Computed values

| Crystal | Functional | Remark | Result |
|---|---|---|---|
| amorphous Al60Si26B14 oxynitride with 5% N | r2SCAN | a learned potential made the glass | static relative permittivity 6.72 |
| amorphous Bi61Pb39 oxide | r2SCAN+rVV10 | a learned potential made the glass | mass density (ρ) 8.443 g cm⁻³; Young's modulus 33.2 GPa; average cation coordination number 4.43; bond length (mean) 2.269 Å; energy of formation from the elements -1.24 eV/atom |
| Zn0.46Ga0.3In0.24O1.27 glass | r2SCAN | a learned potential made the glass | static relative permittivity 13.6 |
| glassy Fe0.71Zr0.13B0.16 | r2SCAN | a learned potential made the glass | mass density (ρ) 7.235 g cm⁻³; average CN 12.1; bond length (mean) 2.580 Å; energy of formation from the elements -0.00676 eV/atom |
| Si–N–H glass (36 at.% Si, 29 at.% N and 35 at.% H, density 2.274 g/cm³) | r2SCAN+rVV10 | a learned potential made the glass | Young's modulus 102 GPa; bond length (mean) 1.801 Å; energy of formation from the elements -0.532 eV/atom; calculated pressure 2.8 GPa |
| Si0.95Zn0.05O1.95 glass | r2SCAN | a learned potential made the glass | static relative permittivity 4.11 |
| Nb0.5Ti0.5O2.25 glass | r2SCAN | a learned potential made the glass | static relative permittivity 28.0 |
| Hf0.72Y0.17Zr0.11O1.915 glass | r2SCAN with HSE06's shift | a learned potential made the glass | calculated Tauc band gap 5.39 eV; n(633 nm) 2.111 |